DFT results

| compound | space group | case | method | result |
|---|---|---|---|---|
| Nb5Ti | C2/m | spin-orbit: if heavy | phonons alone in r2SCAN, at 300 K | ρ_ph(300 K) from r2SCAN with any SOC correction 62.23 uOhm cm; electron MFP at 300 K (r²SCAN, incl. SOC correction if any) 1.3 nm |
| NTa2Zr | I4/mmm | spin-orbit: if heavy | the Boltzmann equation for a metal (on r2SCAN's electron-phonon coupling, with PBEsol's spin-orbit correction) | ρ_ph(300 K) from r2SCAN with any SOC correction 23.92 uOhm cm; phonon-limited resistivity at 300 K along the most conductive direction (r2SCAN, with any spin-orbit correction) 21.06 uOhm cm; r2SCAN electrical resistivity anisotropy ratio (max/min, including any SOC correction) 1.56; electron MFP at 300 K (r²SCAN, incl. SOC correction if any) 6.8 nm; electron Drude lifetime τ_D at T = 300 K from r2SCAN, with spin–orbit correction if any 12.0 fs; r2SCAN square-wire resistivity ρ (w = 8 nm, T = 300 K, any SOC correction included) 39.3 uOhm cm |
| CaCu4La | Imm2 | spin-orbit: if heavy | phonons alone in r2SCAN, at 300 K | ρ_ph(300 K) from r2SCAN with any SOC correction 33.41 uOhm cm; electron MFP at 300 K 5.02 nm |
| Ta5Re3 | Im-3m | spin-orbit: if heavy | the Boltzmann equation for a metal (on r2SCAN's electron-phonon coupling, with PBEsol's spin-orbit correction) | ρ_ph(300 K) from r2SCAN with any SOC correction 7.43 uOhm cm; phonon-limited resistivity at 300 K along the most conductive direction (r2SCAN, with any spin-orbit correction) 7.43 uOhm cm; r2SCAN electrical resistivity anisotropy ratio (max/min, including any SOC correction) 1.00; electron MFP at 300 K (r²SCAN, incl. SOC correction if any) 20.7 nm; electron momentum relaxation time at 300 K (Drude model) 24.0 fs; r2SCAN square-wire resistivity ρ (w = 8 nm, T = 300 K, any SOC correction included) 27.4 uOhm cm |
| ditungsten boride | I4/m | spin-orbit: if heavy | the Boltzmann equation for a metal (on r2SCAN's electron-phonon coupling, with PBEsol's spin-orbit correction) | ρ_ph(300 K) from r2SCAN with any SOC correction 31.51 uOhm cm; e-ph-limited resistivity at 300 K, minimised over current direction 28.08 uOhm cm; electrical resistivity anisotropy ratio (max/min) 1.19; electron MFP at 300 K (r²SCAN, incl. SOC correction if any) 4.0 nm; electron Drude lifetime τ_D at T = 300 K from r2SCAN, with spin–orbit correction if any 6.4 fs; r2SCAN square-wire resistivity ρ (w = 8 nm, T = 300 K, any SOC correction included) 40.7 uOhm cm |
| Zr2TcIn | Fm-3m | spin-orbit: if heavy | phonons alone in r2SCAN, at 300 K | ρ_ph(300 K) from r2SCAN with any SOC correction 71.90 uOhm cm; electron MFP at 300 K (r²SCAN, incl. SOC correction if any) 3.6 nm |
| CaSrZn | Pnma | spin-orbit: if heavy | phonons alone in r2SCAN, at 300 K | ρ_ph(300 K) from r2SCAN with any SOC correction 44.21 uOhm cm; electron MFP at 300 K (r²SCAN, incl. SOC correction if any) 5.0 nm |
| CHf6 | R-3 | spin-orbit: if heavy | the Boltzmann equation for a metal (on r2SCAN's electron-phonon coupling, with PBEsol's spin-orbit correction) | ρ_ph(300 K) from r2SCAN with any SOC correction 122.62 uOhm cm; e-ph-limited resistivity at 300 K, minimised over current direction 80.99 uOhm cm; electrical resistivity anisotropy ratio (max/min) 2.04; electron MFP at 300 K (r²SCAN, incl. SOC correction if any) 3.6 nm; electron Drude lifetime τ_D at T = 300 K from r2SCAN, with spin–orbit correction if any 13.7 fs; r2SCAN square-wire resistivity ρ (w = 8 nm, T = 300 K, any SOC correction included) 107.2 uOhm cm |